Compound, Symmetry, Functional, net spin moment [μB/atom]
Pd3NiTe4Se4, P3m1, r²SCAN+rVV10, 0.00